Simulation summary

Task: estimate the r2SCAN+U+rVV10 result for monoclinic MoSiI2Br5 in #4.
Answer: net magnetization 0.00 μB per atom